Relaxed structures from a DFT study of W(NtBu)2(NMe2)2 adsorbed on α-cristobalite SiO2(101) with 4.9 F per nm²

They can include metastable forms and reference structures, such as a clean host or a free molecule. Learned potentials proposed many of the starting structures, and made any amorphous part.

A slab (C12F8H38N4O56Si32W), relaxed in r2SCAN+rVV10 with the first 40 atoms held:
151
Lattice="12.8567 0 0 -2.0524 12.6918 0 0 0 32" pbc="T T F"
H 7.08 2.814 5
H 3.353 5.987 5
H -0.375 9.16 5
H 8.755 12.333 5
H 1.73 0.184 5.474
H 10.859 3.357 5.474
H 7.132 6.53 5.474
H 3.405 9.703 5.474
O 5.86 1.102 6.332
O 2.133 4.275 6.332
O 11.262 7.448 6.332
O 7.535 10.621 6.332
Si 6.589 2.542 6.355
Si 2.862 5.715 6.355
Si -0.866 8.888 6.355
Si 8.264 12.061 6.355
Si 2.254 0.294 6.843
O 9.267 0.518 6.773
Si 11.383 3.467 6.843
O 5.539 3.691 6.773
Si 7.656 6.64 6.843
O 1.812 6.864 6.773
Si 3.929 9.813 6.843
O 10.941 10.037 6.773
O 0 2.816 6.898
O 9.129 5.989 6.898
O 5.402 9.162 6.898
O 1.675 12.335 6.898
Si 5.232 0.017 7.345
O 2.383 1.84 7.29
Si 1.505 3.19 7.345
O 11.512 5.013 7.29
Si 10.634 6.363 7.345
O 7.785 8.186 7.29
Si 6.907 9.536 7.345
O 4.058 11.358 7.29
O 7.806 2.577 7.414
O 4.078 5.75 7.414
O 0.351 8.923 7.414
O 9.48 12.096 7.414
Si 9.104 1.718 7.85
Si 5.376 4.892 7.844
Si 1.649 8.065 7.844
Si 10.778 11.238 7.845
O 10.409 2.672 7.866
O 6.68 5.846 7.866
O 2.953 9.019 7.865
O -0.774 12.192 7.866
O 5.26 0.644 8.835
O 1.536 3.818 8.834
O 10.668 6.995 8.832
O 6.949 10.162 8.832
O 8.899 1.14 9.342
O 5.167 4.301 9.329
O 1.446 7.471 9.329
O 10.574 10.647 9.331
Si 4.702 0.369 10.323
O 0.233 2.095 10.298
Si 0.971 3.533 10.317
O 9.363 5.261 10.274
Si 10.098 6.701 10.312
O 5.611 8.459 10.295
Si 6.373 9.885 10.312
O 1.898 11.63 10.315
O 3.664 1.533 10.735
O -0.077 4.689 10.727
O 9.047 7.851 10.725
O 5.339 11.057 10.699
Si 9.492 1.283 10.843
Si 5.77 4.463 10.82
Si 2.043 7.625 10.824
Si -1.686 10.792 10.826
O 10.967 0.633 10.91
O 7.238 3.8 10.892
O 3.512 6.964 10.908
O -0.212 10.141 10.902
O 5.919 6.017 11.232
O 2.186 9.179 11.241
Si 12.481 0.998 11.31
O 9.626 2.834 11.277
Si 8.748 4.179 11.3
Si 5.024 7.349 11.303
Si 1.298 10.516 11.312
O -1.553 12.343 11.257
O 5.911 0.397 11.389
O 2.174 3.57 11.39
O 11.3 6.729 11.389
O 7.574 9.896 11.389
O 8.512 0.49 11.844
Si 3.49 2.737 11.797
O 4.777 3.7 11.829
Si -0.241 5.893 11.791
O 1.05 6.85 11.826
Si 8.888 9.054 11.792
O 10.188 9.999 11.822
Si 5.163 12.234 11.793
F 8.795 4.816 12.736
F 12.548 1.598 12.762
F 5.081 7.929 12.763
F 1.345 11.088 12.775
F 3.294 2.151 13.236
F -0.43 5.301 13.23
F 8.696 8.458 13.228
F 4.933 11.579 13.195
H 6.659 2.259 13.273
H 8.334 11.651 13.314
H 8.037 2.915 14.191
H 10.994 0.289 14.321
C 7.03 2.513 14.278
C 8.575 11.956 14.345
H 5.232 0.532 14.383
H 6.698 10.036 14.4
H 6.372 3.307 14.665
H 10.585 4.033 14.689
H 9.387 11.301 14.697
N 7.021 1.357 15.147
N 7.417 11.852 15.205
C 5.678 0.838 15.339
H 12.296 2.293 15.355
C 6.983 10.475 15.365
C 10.427 4.262 15.743
H 5.021 1.602 15.778
H 7.79 9.857 15.784
H 9.403 4.618 15.87
H 11.113 5.062 16.028
H 6.121 10.419 16.028
H 3.64 12.663 15.998
W 8.594 0.671 16.112
N 9.771 1.983 16.145
C 12.108 2.52 16.406
C 10.668 3.011 16.596
H -0.039 3.286 16.726
H 12.278 1.616 16.993
N 8.019 0.077 17.673
C 10.412 3.326 18.072
H 9.384 3.663 18.212
H 11.088 4.109 18.421
H 10.567 2.433 18.68
H 5.006 10.548 18.787
H 3.752 11.798 18.796
C 5.762 12.56 19.079
H 7.427 11.182 19.24
H 6.428 1.524 19.256
C 4.688 11.48 19.258
H 9.896 0.174 19.587
H 8.111 1.946 19.606
C 7.349 1.176 19.727
C 7.078 12.099 19.716
H 4.505 11.289 20.318
H 7.162 1.032 20.794
H 6.946 11.912 20.784

A slab (C12F8H38N4O56Si32W), relaxed in r2SCAN+rVV10 with the first 40 atoms held:
151
Lattice="12.8567 0 0 -2.0524 12.6918 0 0 0 32" pbc="T T F"
H 7.08 2.814 5
H 3.353 5.987 5
H -0.375 9.16 5
H 8.755 12.333 5
H 1.73 0.184 5.474
H 10.859 3.357 5.474
H 7.132 6.53 5.474
H 3.405 9.703 5.474
O 5.86 1.102 6.332
O 2.133 4.275 6.332
O 11.262 7.448 6.332
O 7.535 10.621 6.332
Si 6.589 2.542 6.355
Si 2.862 5.715 6.355
Si -0.866 8.888 6.355
Si 8.264 12.061 6.355
Si 2.254 0.294 6.843
O 9.267 0.518 6.773
Si 11.383 3.467 6.843
O 5.539 3.691 6.773
Si 7.656 6.64 6.843
O 1.812 6.864 6.773
Si 3.929 9.813 6.843
O 10.941 10.037 6.773
O 0 2.816 6.898
O 9.129 5.989 6.898
O 5.402 9.162 6.898
O 1.675 12.335 6.898
Si 5.232 0.017 7.345
O 2.383 1.84 7.29
Si 1.505 3.19 7.345
O 11.512 5.013 7.29
Si 10.634 6.363 7.345
O 7.785 8.186 7.29
Si 6.907 9.536 7.345
O 4.058 11.358 7.29
O 7.806 2.577 7.414
O 4.078 5.75 7.414
O 0.351 8.923 7.414
O 9.48 12.096 7.414
Si 9.103 1.718 7.844
Si 5.377 4.892 7.845
Si 1.649 8.065 7.845
Si 10.778 11.237 7.846
O 10.408 2.672 7.867
O 6.681 5.846 7.865
O 2.953 9.019 7.865
O -0.774 12.192 7.865
O 5.265 0.637 8.838
O 1.534 3.819 8.834
O 10.66 6.981 8.839
O 6.952 10.172 8.829
O 8.886 1.126 9.327
O 5.175 4.306 9.333
O 1.445 7.474 9.33
O 10.576 10.644 9.332
Si 4.698 0.358 10.322
O 0.225 2.101 10.296
Si 0.971 3.536 10.319
O 9.362 5.269 10.331
Si 10.104 6.705 10.328
O 5.641 8.433 10.257
Si 6.376 9.873 10.304
O 1.887 11.622 10.309
O 3.663 1.525 10.726
O -0.074 4.692 10.734
O 9.06 7.864 10.735
O 5.323 11.026 10.706
Si 9.495 1.266 10.817
Si 5.774 4.453 10.828
Si 2.049 7.625 10.823
Si -1.686 10.796 10.828
O 10.966 0.605 10.867
O 7.242 3.79 10.903
O 3.523 6.972 10.889
O -0.218 10.133 10.912
O 2.187 9.178 11.246
O -1.542 12.351 11.244
Si 12.47 0.992 11.29
O 9.638 2.815 11.251
Si 8.752 4.155 11.322
O 5.916 6.005 11.257
Si 5.034 7.35 11.287
Si 1.293 10.512 11.313
O 5.904 0.371 11.396
O 2.176 3.564 11.39
O 11.315 6.743 11.394
O 7.57 9.902 11.388
O 8.515 0.48 11.823
Si 3.49 2.725 11.795
O 4.785 3.674 11.827
Si -0.232 5.897 11.799
O 1.062 6.847 11.826
Si 8.885 9.068 11.797
O 10.176 10.027 11.832
Si 5.168 12.219 11.784
F 12.482 1.579 12.748
F 5.101 7.989 12.722
F 8.791 4.717 12.79
F 1.345 11.09 12.775
F 3.286 2.118 13.223
F -0.429 5.309 13.238
F 8.687 8.48 13.235
F 4.993 11.597 13.211
H 6.263 2.141 13.649
H 3.892 5.447 13.591
H 2.909 6.87 14.006
H 4.982 0.163 14.345
H 2.29 5.236 14.323
C 3.187 5.86 14.317
H 1.677 0.587 14.527
H 1.109 3.07 14.531
C 6.445 2.384 14.71
H 6.502 3.467 14.807
H 7.423 1.957 14.977
H 5.818 6.348 14.98
H 0.084 0.226 15.224
H 12.378 2.735 15.239
C 5.251 0.413 15.381
H 4.86 7.774 15.406
C 1.12 0.48 15.459
N 5.394 1.848 15.547
C 0.57 2.935 15.47
H 4.137 12.586 15.616
C 3.827 5.882 15.709
C 5.093 6.747 15.692
H 4.47 0.026 16.033
H 0.633 3.863 16.041
H -0.493 12.352 16.031
N 4.19 4.549 16.095
C 1.186 1.783 16.268
H 2.552 7.472 16.467
N 2.562 2.069 16.56
W 4.13 2.873 16.65
H 1.925 5.834 16.746
C 2.828 6.447 16.726
H 5.553 6.753 16.682
H 12.239 1.382 17.409
C 0.435 1.608 17.593
H 3.268 6.443 17.724
H 0.868 0.789 18.17
H 0.499 2.521 18.188
H 6.093 4.344 18.269
N 4.64 2.851 18.546
C 5.672 3.729 19.064
H 3.256 1.415 19.183
H 6.488 3.152 19.52
C 4.047 2.04 19.591
H 5.266 4.398 19.837
H 4.799 1.392 20.061
H 3.62 2.675 20.381

A slab (C12F8H38N4O56Si32W), relaxed in r2SCAN+rVV10 with the first 40 atoms held:
151
Lattice="12.8567 0 0 -2.0524 12.6918 0 0 0 32" pbc="T T F"
H 7.08 2.814 5
H 3.353 5.987 5
H -0.375 9.16 5
H 8.755 12.333 5
H 1.73 0.184 5.474
H 10.859 3.357 5.474
H 7.132 6.53 5.474
H 3.405 9.703 5.474
O 5.86 1.102 6.332
O 2.133 4.275 6.332
O 11.262 7.448 6.332
O 7.535 10.621 6.332
Si 6.589 2.542 6.355
Si 2.862 5.715 6.355
Si -0.866 8.888 6.355
Si 8.264 12.061 6.355
Si 2.254 0.294 6.843
O 9.267 0.518 6.773
Si 11.383 3.467 6.843
O 5.539 3.691 6.773
Si 7.656 6.64 6.843
O 1.812 6.864 6.773
Si 3.929 9.813 6.843
O 10.941 10.037 6.773
O 0 2.816 6.898
O 9.129 5.989 6.898
O 5.402 9.162 6.898
O 1.675 12.335 6.898
Si 5.232 0.017 7.345
O 2.383 1.84 7.29
Si 1.505 3.19 7.345
O 11.512 5.013 7.29
Si 10.634 6.363 7.345
O 7.785 8.186 7.29
Si 6.907 9.536 7.345
O 4.058 11.358 7.29
O 7.806 2.577 7.414
O 4.078 5.75 7.414
O 0.351 8.923 7.414
O 9.48 12.096 7.414
Si 5.376 4.892 7.844
Si 1.649 8.065 7.844
Si 10.778 11.238 7.845
Si 9.103 1.718 7.85
O 10.408 2.672 7.866
O 6.68 5.846 7.866
O 2.953 9.019 7.865
O -0.774 12.192 7.866
O 5.258 0.644 8.835
O 1.537 3.819 8.834
O 10.67 6.995 8.832
O 6.949 10.16 8.833
O 8.897 1.14 9.343
O 5.164 4.301 9.328
O 1.446 7.471 9.329
O 10.574 10.647 9.33
Si 4.701 0.369 10.323
O 0.232 2.093 10.291
Si 0.969 3.532 10.315
O 9.362 5.255 10.265
Si 10.096 6.696 10.31
O 5.606 8.456 10.291
Si 6.37 9.881 10.311
O 1.897 11.629 10.316
O 3.663 1.532 10.737
O -0.079 4.688 10.724
O 9.043 7.845 10.722
O 5.337 11.053 10.698
Si 9.489 1.28 10.844
Si 5.766 4.462 10.82
Si 2.04 7.625 10.825
Si -1.688 10.79 10.826
O 10.966 0.633 10.907
O 7.235 3.799 10.889
O 3.508 6.962 10.912
O -0.213 10.14 10.903
O 5.917 6.016 11.232
O 2.185 9.178 11.243
Si 12.48 0.998 11.305
O 9.621 2.831 11.281
Si 8.744 4.178 11.295
Si 5.021 7.348 11.302
Si 1.296 10.516 11.313
O -1.556 12.342 11.258
O 5.912 0.398 11.388
O 2.171 3.567 11.391
O 11.293 6.722 11.391
O 7.57 9.888 11.39
O 8.514 0.482 11.845
Si 3.487 2.736 11.799
O 4.774 3.699 11.831
Si -0.244 5.89 11.791
O 1.045 6.85 11.825
Si 8.886 9.048 11.79
O 10.186 9.994 11.818
Si 5.161 12.23 11.793
F 8.791 4.827 12.727
F 12.549 1.604 12.755
F 5.082 7.931 12.762
F 1.343 11.089 12.777
F 3.289 2.151 13.238
H 6.694 2.257 13.245
F -0.428 5.296 13.229
F 8.699 8.449 13.225
F 4.921 11.572 13.192
H 8.375 11.642 13.262
H 8.136 2.839 14.115
C 7.11 2.496 14.236
H 11.061 0.228 14.319
H 6.693 10.024 14.3
C 8.609 11.907 14.304
H 5.24 0.574 14.373
H 6.512 3.329 14.637
H 10.527 3.998 14.637
H 9.393 11.217 14.651
N 7.062 1.346 15.114
N 7.433 11.815 15.142
H 12.304 2.321 15.236
C 5.701 0.886 15.32
C 6.969 10.446 15.275
H 5.075 1.687 15.74
C 10.392 4.222 15.696
H 7.756 9.807 15.7
H 9.361 4.542 15.854
H 6.095 10.398 15.923
H 5.682 0.038 16.002
H 11.06 5.045 15.961
W 8.625 0.628 16.072
N 9.816 1.929 16.123
C 12.147 2.533 16.295
C 10.702 2.981 16.542
H -0.011 3.317 16.596
H 12.366 1.63 16.867
N 8.03 0 17.612
C 10.495 3.293 18.025
H 9.46 3.59 18.206
H 11.152 4.106 18.341
H 10.709 2.413 18.631
H 5.355 10.289 18.569
H 3.609 12.11 18.675
H 7.045 10.655 18.95
C 5.737 12.383 18.991
H 6.119 1.063 19.141
C 6.009 10.888 19.204
C 6.324 0.005 19.313
H 9.754 0.307 19.657
H 8.532 1.584 19.736
C 8.71 0.519 19.892
H 5.833 10.609 20.246
H 4.048 12.462 20.356
H 8.534 0.284 20.944

A slab (C12F8H38N4O56Si32W), relaxed in r2SCAN+rVV10 with the first 40 atoms held:
151
Lattice="12.8567 0 0 -2.0524 12.6918 0 0 0 32" pbc="T T F"
H 7.08 2.814 5
H 3.353 5.987 5
H -0.375 9.16 5
H 8.755 12.333 5
H 1.73 0.184 5.474
H 10.859 3.357 5.474
H 7.132 6.53 5.474
H 3.405 9.703 5.474
O 5.86 1.102 6.332
O 2.133 4.275 6.332
O 11.262 7.448 6.332
O 7.535 10.621 6.332
Si 6.589 2.542 6.355
Si 2.862 5.715 6.355
Si -0.866 8.888 6.355
Si 8.264 12.061 6.355
Si 2.254 0.294 6.843
O 9.267 0.518 6.773
Si 11.383 3.467 6.843
O 5.539 3.691 6.773
Si 7.656 6.64 6.843
O 1.812 6.864 6.773
Si 3.929 9.813 6.843
O 10.941 10.037 6.773
O 0 2.816 6.898
O 9.129 5.989 6.898
O 5.402 9.162 6.898
O 1.675 12.335 6.898
Si 5.232 0.017 7.345
O 2.383 1.84 7.29
Si 1.505 3.19 7.345
O 11.512 5.013 7.29
Si 10.634 6.363 7.345
O 7.785 8.186 7.29
Si 6.907 9.536 7.345
O 4.058 11.358 7.29
O 7.806 2.577 7.414
O 4.078 5.75 7.414
O 0.351 8.923 7.414
O 9.48 12.096 7.414
Si 9.104 1.718 7.845
Si 5.377 4.892 7.845
Si 1.649 8.065 7.845
Si 10.778 11.237 7.845
O 10.408 2.673 7.866
O 6.681 5.846 7.865
O 2.953 9.018 7.866
O -0.775 12.193 7.865
O 5.261 0.64 8.837
O 1.534 3.815 8.836
O 10.66 6.985 8.837
O 6.96 10.18 8.824
O 8.894 1.129 9.331
O 5.178 4.3 9.332
O 1.439 7.476 9.332
O 10.58 10.638 9.329
O 5.645 8.443 10.242
Si 4.703 0.368 10.327
O 0.239 2.112 10.331
Si 0.985 3.545 10.33
O 9.393 5.266 10.343
Si 10.118 6.71 10.331
Si 6.38 9.881 10.297
O 1.887 11.636 10.32
O 3.676 1.54 10.74
O -0.056 4.705 10.743
O 9.064 7.86 10.741
O 5.323 11.031 10.695
Si 9.505 1.263 10.822
Si 5.789 4.461 10.822
Si 2.058 7.632 10.818
Si -1.678 10.791 10.823
O 10.98 0.61 10.871
O 7.259 3.802 10.893
O 3.53 6.975 10.867
O -0.21 10.127 10.909
O 5.93 6.019 11.227
O 2.2 9.186 11.236
O -1.528 12.346 11.233
Si 12.484 0.985 11.305
O 9.643 2.81 11.265
Si 8.767 4.156 11.329
Si 5.04 7.357 11.266
Si 1.298 10.515 11.315
O 5.916 0.382 11.393
O 2.199 3.584 11.391
O 11.338 6.767 11.384
O 7.573 9.904 11.383
O 8.531 0.462 11.82
Si 3.51 2.744 11.804
O 4.809 3.69 11.836
Si -0.217 5.915 11.801
O 1.086 6.856 11.839
Si 8.888 9.071 11.796
O 10.18 10.027 11.829
Si 5.171 12.219 11.779
F 5.092 7.992 12.704
F 12.501 1.534 12.777
F 8.798 4.725 12.795
F 1.344 11.082 12.781
F 3.308 2.151 13.239
F -0.428 5.335 13.241
F 8.685 8.489 13.236
F 4.983 11.582 13.198
H 3.448 5.555 13.344
H 6.324 2.078 13.858
H 5.889 5.545 13.909
H 7.734 1.127 14.393
C 3.239 5.756 14.409
H 0.781 3.113 14.529
H 3.152 6.847 14.517
C 7.041 1.925 14.67
H 2.28 5.303 14.658
H 7.609 2.848 14.804
C 5.59 5.78 14.942
H 4.704 0.493 14.967
H 2.075 0.985 15.026
H 5.591 6.871 15.049
N 4.285 5.225 15.251
H 12.27 2.488 15.462
C 0.343 3.058 15.526
H 4.001 12.152 15.481
H 6.351 5.37 15.606
C 5.437 0.318 15.757
H 0.111 4.071 15.858
H 0.73 0.361 16.003
C 1.64 0.967 16.026
C 6.299 1.565 15.967
N 5.484 2.68 16.346
C 1.323 2.389 16.495
N 2.512 3.192 16.53
W 4.159 3.818 16.618
H 4.898 0.083 16.676
H 2.355 0.497 16.703
H 7.964 0.468 16.83
C 7.319 1.312 17.084
H 7.943 2.195 17.237
H -0.2 1.763 17.913
C 0.721 2.35 17.905
H 6.802 1.086 18.019
H 0.494 3.361 18.249
N 4.449 4.566 18.408
H 2.498 5.341 18.501
H 1.429 1.9 18.604
H 6.411 3.884 18.674
C 3.393 5.266 19.117
C 5.646 4.435 19.216
H 3.711 6.282 19.387
H 6.046 5.422 19.484
H 3.128 4.741 20.046
H 5.428 3.904 20.153

The free adsorbate (C12H30N4W), relaxed in r2SCAN+rVV10:
47
C12H30N4W
W -0.266 -0.274 -0.656
C 3.259 1.483 -0.266
C 1.836 2.04 -0.144
C 1.685 3.285 -1.026
C 1.541 2.399 1.315
N 0.911 1.043 -0.603
H 3.475 1.218 -1.302
H 3.365 0.586 0.347
H 3.992 2.222 0.064
H 0.668 3.676 -0.956
H 2.381 4.066 -0.714
H 1.887 3.035 -2.069
H 1.639 1.514 1.946
H 0.521 2.776 1.41
H 2.233 3.163 1.675
C -1.482 0.19 2.959
C -1.025 -1.115 2.3
C 0.299 -1.58 2.916
C -2.096 -2.196 2.49
N -0.841 -0.901 0.891
H -0.725 0.963 2.825
H -2.411 0.537 2.503
H -1.651 0.044 4.028
H 0.636 -2.499 2.434
H 1.066 -0.817 2.774
H 0.183 -1.767 3.986
H -3.039 -1.878 2.044
H -2.262 -2.391 3.552
H -1.785 -3.126 2.011
C -3.174 -0.12 -1.466
N -1.831 0.402 -1.633
C -1.785 1.465 -2.618
H -3.549 -0.556 -2.403
H -3.193 -0.889 -0.697
H -3.868 0.681 -1.175
H -2.094 1.102 -3.608
H -0.778 1.87 -2.697
H -2.467 2.282 -2.34
C 1.587 -1.609 -2.626
N 0.593 -1.777 -1.583
C 0.304 -3.177 -1.339
H 1.816 -0.554 -2.771
H 1.232 -2.021 -3.581
H 2.517 -2.133 -2.366
H -0.412 -3.283 -0.526
H 1.221 -3.721 -1.071
H -0.113 -3.658 -2.234
